Computed values

When a Va(Hf) (q = 0) center in triclinic Mg2HfGa5 (P-1, no. 2) (simulation box of 32 atoms) is calculated with r²SCAN, the average outward displacement of the defect's nearest neighbors is -0.093 angstrom and the largest displacement of a host atom is 0.132 angstrom.
When a Se(Sb) (q = 0) center (site 2 of 2) in orthorhombic Sc5Sb4Se (Immm, no. 71) (simulation box of 30 atoms) is calculated with r²SCAN, the average outward displacement of the defect's nearest neighbors is -0.055 angstrom and the largest displacement of a host atom is 0.058 angstrom.
We ran r²SCAN on a La(Ca) (q = 0) center (site 1 of 2) in tetragonal Ca3Mg4La (P4/mmm, no. 123) (simulation box of 32 atoms) and found that its average outward displacement of the defect's nearest neighbors is -0.001 angstrom and its largest displacement of a host atom is 0.038 angstrom.
We ran r²SCAN on a Va(La) (q = 0) center (next to 1 As, 2 Bi and 3 Se) in monoclinic La4BiAsSe2 (P2/m, no. 10) (simulation box of 32 atoms) and found that its average outward displacement of the defect's nearest neighbors is 0.011 angstrom and its largest displacement of a host atom is 0.154 angstrom.